Simulation summary

[r²SCAN] 2H-AlN, defect pair of a B atom occupying an Al lattice site and a Ga atom occupying an Al lattice site, charge 0: net Bader charge of one nitrogen atom located 1.0 Å from the centre of the defect = -2.14 e, net Bader charge of one nitrogen atom located 2.1 Å from the centre of the defect = -2.20 e, mean Bader charge per atom for 2 N atoms lying 2.3 Å from the defect center = -2.34 e, mean Bader charge per atom for 4 Al atoms lying 2.6 Å from the defect center = 2.41 e, net Bader charge of one nitrogen atom located 3.0 Å from the centre of the defect = -2.35 e, mean Bader charge per atom for 2 N atoms lying 3.1 Å from the defect center = -2.21 e
[rev-vdW-DF2 with HSE06 band edges] AlGa₃P₄ (P4̄3m), Sn atom occupying an Al lattice site, an ordered alloy, with the pure elements as reservoirs (remark: not checked against measurements): defect formation enthalpy with the Fermi energy at midgap = 1.71 eV, favoured charge state with the Fermi energy at the middle of the band gap = 1 e
[HSE06] interstitial carbon near the interfaces of SiO₂ with the two polar faces of 4H-SiC (model 3), 0.6 Å into the amorphous SiO2 from interface 2, the C face, (000-1), of 4H-SiC against SiO2, bonded to 1 C + 1 O at charge +2, bonded to 1 C + 1 H + 2 Si at charge -2 (remark: one site in one model; the defect moves or rebonds away from this site): spin-only total magnetic moment of the supercell, charge state -2 = 0.00 μB, C–H bond length, the shortest bond of the C atom, in charge state -2 = 1.091 angstrom, IAO charge of the C atom, charge state -2 = -0.74 e
[TASK on r2SCAN geometries] hydrogen-doped rutile GeO₂ (P42/mnm), 3.12% O-site substitution, 2.2×10²¹ cm⁻³, periodic array of neutral dopants, at the undoped r2SCAN lattice, no spin-orbit coupling (remark: not checked against measurements; its carriers are neither clearly free nor bound): ΔE_V on doping (host-core aligned) = -0.097 eV, unfolded spectral weight of the valence band maximum = 94 %, atom-projected weight of H at the valence band edge E_V = 0.0 %, host-core-aligned shift of the conduction band minimum (CBM) with doping = 0.309 eV, CBM spectral weight = 93 %, fraction of the conduction band edge state on hydrogen = 1.9 %
[r2SCAN ΔSCF on r2SCAN+rVV10 geometries] bare C54-TiSi2(001), N atom (bonded to 2 C and W, and to Ti of the surface) of intact adsorbed W(NtBu)2(NMe2)2, coverage 0.64 per nm² (remark: its lab check passed, but had no case like this; the thin slab distorts; the surface is metastable, as it has a lower form; partly dissociated, with a bond stretched by over 18%; a bond of the surface opens): N 1s binding energy (referenced to the Fermi level, calibrated to one measured line) = 397.95 eV
[LDA] (001) BaTiO₃/BaZrO₃ perovskite SL, 1 and 1 cation planes in turn, stress-free, space group Pmc21, pseudocubic axes a ≤ b (remark: the same calculation in r2SCAN+rVV10 missed its lab check; the cell is polar, so this may be a frozen ferroelectric's response): soft phonon frequency for polarization along a = 131 1/cm, soft-mode frequency (E ∥ b) = 131 1/cm, frequency of the soft mode polarized along c = 143 1/cm, soft-mode share of the a-axis lattice permittivity = 0.13, Δε_soft/ε_ion along b = 0.13, soft-mode fraction of the ionic dielectric constant along c = 0.38
[PBEsol ΔSCF on r2SCAN+rVV10 geometries] SiO₂ (amorphous, dried, strained and exposed Si, free OH: 1.4/nm²), N atom (bonded to 2 C and Zr, and to Si of the surface) of intact adsorbed Zr(NEtMe)4, coverage 0.69 per nm² (remark: its lab check passed, but had no case like this; one small patch, and a learned potential made the glass; the surface is metastable, as it has a lower form; at best metastable, as a reacted form is lower): E_B(N 1s) (adsorbate-free surface E_vac = 0, calibrated to one experimental line) = 404.60 eV
[rev-vdW-DF2] bare (110)-oriented NiAl surface, ordered monolayer of the phosphonic acid C12H27O3P (R-PO(OH)2 → RPO3H* + ½ H2, R = dodecyl), 3.46 molecules per nm², 2 per cell (remark: this kind of calculation missed its lab check): SAM thickness (uncoated surface's top atom to molecules' top atom, H atoms excluded) = 13.2 angstrom
[r2SCAN+rVV10] GaMe3 adsorbed on bare WC(0001), ending in W, coverage 1.14 per nm², intact (remark: at best metastable, as a reacted form is lower in r2SCAN+rVV10): sum of the net atomic Bader charges over the adsorbate = -0.55 e, work function shift upon adsorption = -0.82 eV
[optB86b-vdW on r2SCAN geometries] TaB2 (P6/mmm), Fe migration by the interstitial mechanism (remark: not checked against measurements): barrier to migration parallel to the (001) plane = 2.79 eV, upper bound on the 3D migration barrier = 3.13 eV, formation energy of the highest transition state for Fe migration, referenced to bulk Fe = 7.04 eV, E_int − E_min, with E_int for the true interstitial and E_min for the lowest-energy form, on a host site = 2.59 eV, diffusion barrier between interstitial sites, excluding paths that rest on a host atom's site = 0.20 eV
[transition-state theory on r2SCAN+rVV10 with RPBE's prefactor] single Bi adatom at an A step (with a square microfacet) of Ni(111) (remark: this method missed its lab check on barriers): rate constant k(25 °C) per path for hops along the step's lower edge = 2.7e+07 s⁻¹, rate constant k(100 °C) per path for hops along the step's lower edge = 2.5e+08 s⁻¹, rate constant k(250 °C) per path for hops along the step's lower edge = 3.1e+09 s⁻¹, rate constant k(400 °C) per path for hops along the step's lower edge = 1.2e+10 s⁻¹
[PBEsol ΔSCF on r2SCAN+rVV10 geometries] clean (110) surface of molybdenum, Hf atom (bonded to 4 N) of intact adsorbed Hf(NEtMe)4, coverage 0.65 per nm² (remark: not checked against measurements; less sure for a transition metal in a compound): core-level Hf 4f7/2 binding-energy shift (relative to Hf bonded to 4 N in gaseous Hf(NEtMe)4, after adding the adsorbate-free surface's work function) = 0.00 eV
[HSE06] oxygen vacancy with F added, close to the interface between Al₂O₃ and Ga-terminated GaAs(001), 0.1 Å into the amorphous Al2O3 from interface 1, the upper cation-terminated (001) face of GaAs against Al2O3 (remark: one site in one model; includes a wider rearrangement of the stack; a lower structure may be missing; not checked against measurements): E_pass (vs. F₂ molecules, E_F at GaAs midgap, exothermic if negative) = -3.53 eV, passivation energy E_pass (HF in, 1/2 H₂ out, negative = exothermic) at midgap Fermi level of GaAs = -0.62 eV
[optB88-vdW//rev-vdW-DF2] bond-breaking step Al(C₂H₅)I₂* → AlI₂* + C₂H₅* on η2-CuAl(001) (b < c < a) terminated in Al/Cu (remark: this method puts whole depositions too far uphill): ΔE of reaction with adsorbates at infinite separation = 0.10 eV
[PBEsol] amorphous Al₂O₃ surface with 7.2 OH groups per nm², band of the O-H stretch of hydrogen-bonded OH bonded to two Al (the higher in wavenumber of 2 such; one mode per cell), 1.1 nm² cell (remark: not checked against measurements; one small patch, and a learned potential made the glass): infrared band strength per cell for out-of-plane polarisation = 91 km/mol
[PBEsol on r2SCAN geometries] m-HfO₂(001) between two TaN(001) contacts, O vacancy (1.9 Å into the monoclinic HfO2(001) from the electrode's outer plane; nearest its centre are N at 0.8 Å, Hf at 1.5 Å and Ta at 2.1 Å) in a stack (remark: atoms' shifts narrowly missed their lab check; one small model of the interface; the stack has a lower, rebuilt form; atoms move off their sites): defect-induced Ta 4f core-level binding-energy shift without final-state effects, for an individual atom 3.2 Å from the defect centre = -0.05 eV, defect-induced N 1s core-level binding-energy shift without final-state effects, for an individual atom 3.3 Å from the defect centre = -0.42 eV, defect-induced O 1s core-level binding-energy shift without final-state effects, for an individual atom 3.4 Å from the defect centre = -0.14 eV, defect-induced Hf 4f core-level binding-energy shift without final-state effects, for an individual atom 3.7 Å from the defect centre = -0.08 eV, defect-induced O 1s core-level binding-energy shift without final-state effects, for an individual atom 3.7 Å from the defect centre = 0.03 eV
[ωB97M-V/SMD//B3LYP-D4] Si–Si bond breaking by F⁻ attack on Si(SiH₃)(OH)₂-SiH₃ in water (cluster model for Si), 4 further explicit waters, etchant at 1 mol/L, associative path (remark: this method missed its lab check): Gibbs free energy of the reactant complex relative to the separated reactants at 25 °C = 9.5 kJ/mol, G(TS1) − G(separated reactants) for Si–F formation at 25 °C = 38.5 kJ/mol, relative free energy ΔG of the adduct IM1 at 25 °C (separated reactants taken as zero) = 21.0 kJ/mol, Gibbs free energy of TS2 (Si–Si bond cleavage) relative to the separated reactants at 25 °C = 35.0 kJ/mol, Gibbs free energy change at 25 °C from the separated reactants to the second intermediate, with the bond broken and a new group bonded to the central atom = 18.5 kJ/mol, product-complex free energy at 25 °C, referenced to the free reactants = -89.2 kJ/mol
[CCSD(T)//ωB97X-D3(BJ)] gas-phase ion-pair formation e⁻ + ZnMe(SiMe3) → Zn(SiMe3)⁺ + CH3⁻ + e⁻ (remark: not checked against measurements): thermochemical onset at 0 K = 8.94 eV
[r²SCAN] MoSi2 (P6222), C40 structure, in tension along [0001], other stresses relaxed (remark: treated as a metal, though r2SCAN gives it a small gap; past the first instability in r2SCAN): stored elastic energy at 30% elongation = 641.0 meV/atom, stored elastic energy at 32.5% elongation = 709.8 meV/atom
[rev-vdW-DF2] bare Al(111), ordered monolayer of the phosphonic acid C12H27O3P (R-PO(OH)2 → RPO3* + H2, R = dodecyl), 4.84 molecules per nm², 1 per cell (remark: this kind of calculation missed its lab check; such tilts were far too large; the molecules pull a cation off the surface, and may etch it): tail-group tilt (from surface normal) = 35 deg
[r²SCAN] Ge (Fd3̄m), ordered substitutional alloy with Pb occupying 1/16 of the Ge sites, neutral Ge15Pb cell of symmetry F-43m (remark: good to about 1 Å³): misfit volume per Pb solute atom with respect to the pure host = 16.6 Å³
[r2SCAN+rVV10] a single Co adatom on Cu(100) with Zn in a quarter of its top layer (remark: the added element's arrangement is assumed): energy change on exchange with a surface atom = -0.407 eV
[PBEsol on r2SCAN geometries] V2AlC (P63/mmc), Cr migration by the vacancy mechanism, on Al's site, paired with a vacancy of Al (remark: not checked against measurements): binding energy of the solute–vacancy pair (positive values mean binding) = -0.03 eV
[detailed balance with unit sticking on r2SCAN+rVV10//rev-vdW-DF2] HCHO(ads) on Rh(100) (remark: the same calculation in rev-vdW-DF2 missed its lab check on binding energies): log10 of the desorption rate constant in s⁻¹ at 200 °C = -2.1, log10 of the desorption rate constant in s⁻¹ at 300 °C = 1.3, log10 of the desorption rate constant in s⁻¹ at 400 °C = 3.6